When SrO in No. 194 (input structure: wurtzite (B4)) is calculated with LDA, the energy difference ΔE vs. the rock salt (B1) structure is 94.11 meV atom⁻¹.